Simulation summary

[r²SCAN+rVV10 with HSE06 band edges] film of CaF2 (110) on CuGaSe2 (110): valence-band offset (CaF2 minus CuGaSe2) = -5.16 eV, conduction-band offset (CaF2 minus CuGaSe2) = 2.97 eV
[r²SCAN+rVV10 with HSE06 band edges] Fm-3m NaCl(100) on P-6m2 GaSe(0001): valence-band offset (NaCl minus GaSe) = -2.22 eV, conduction-band offset (NaCl minus GaSe) = 2.69 eV
[r²SCAN+rVV10 with HSE06 band edges] P42/mnm MgF2(100) on P63/mmc MoS2(0001), fit 2: valence-band offset (MgF2 minus MoS2) = -5.44 eV, conduction-band offset (MgF2 minus MoS2) = 2.75 eV
[r²SCAN+rVV10 with HSE06 band edges] film of KBr (100) on Na3AgO2 (001): valence-band offset (KBr minus Na3AgO2) = -3.07 eV, conduction-band offset (KBr minus Na3AgO2) = 0.156 eV
[r²SCAN+rVV10 with HSE06 band edges] film of AlN (0001)A on CaSc2O4 (100), fit 2: valence-band offset (AlN minus CaSc2O4) = 0.303 eV, conduction-band offset (AlN minus CaSc2O4) = 0.751 eV
[r²SCAN+rVV10 with HSE06 band edges] film of CdF2 (110) on AlP (100), fit 4: valence-band offset (CdF2 minus AlP) = -3.84 eV, conduction-band offset (CdF2 minus AlP) = -0.881 eV
[r²SCAN+rVV10 with HSE06 band edges] film of BiOCl (001) on ZrSe3 (001): valence-band offset (BiOCl minus ZrSe3) = -2.40 eV, conduction-band offset (BiOCl minus ZrSe3) = 0.0213 eV
[r²SCAN+rVV10 with HSE06 band edges] film of LiI (100) on hexagonal CdS (10-10): valence-band offset (LiI minus CdS) = 0.0406 eV, conduction-band offset (LiI minus CdS) = 2.81 eV
[r²SCAN+rVV10 with HSE06 band edges] film of NaBr (100) on CdZnTe2 (001) [zincblende (100)]: valence-band offset (NaBr minus CdZnTe2) = -2.81 eV, conduction-band offset (NaBr minus CdZnTe2) = 1.00 eV
[r²SCAN+rVV10 with HSE06 band edges] Fm-3m CaF2(111) on Cmc21 Cs2S3(110): valence-band offset (CaF2 minus Cs2S3) = -5.28 eV, conduction-band offset (CaF2 minus Cs2S3) = 1.80 eV
[r²SCAN+rVV10 with HSE06 band edges] Fm-3m BaSe(100) on Pmc21 AlInN2(010) [wurtzite (10-10)]: valence-band offset (BaSe minus AlInN2) = 0.488 eV, conduction-band offset (BaSe minus AlInN2) = 0.641 eV
[r²SCAN+rVV10 with HSE06 band edges] Pmc21 InGaN2(110) [wurtzite (10-10)] on P4/mmm K2PtCl4(201): valence-band offset (InGaN2 minus K2PtCl4) = 1.37 eV, conduction-band offset (InGaN2 minus K2PtCl4) = -0.111 eV
[r²SCAN+rVV10 with HSE06 band edges] film of GaP (110) on cubic GaN (110): valence-band offset (GaP minus GaN) = 1.29 eV, conduction-band offset (GaP minus GaN) = 0.502 eV
[r²SCAN+rVV10 with HSE06 band edges] film of HfSe2 (0001) on AlInAs2 (100) [zincblende (110)]: valence-band offset (HfSe2 minus AlInAs2) = -0.486 eV, conduction-band offset (HfSe2 minus AlInAs2) = -0.885 eV
[r²SCAN+rVV10 with HSE06 band edges] film of BaSnF6 (10-10) on cubic LaAlO3 (100): valence-band offset (BaSnF6 minus LaAlO3) = -3.56 eV, conduction-band offset (BaSnF6 minus LaAlO3) = -0.675 eV
[r²SCAN+rVV10 with HSE06 band edges] film of Bi12SiO20 (110) on Na2Te (110): valence-band offset (Bi12SiO20 minus Na2Te) = -0.808 eV, conduction-band offset (Bi12SiO20 minus Na2Te) = -0.158 eV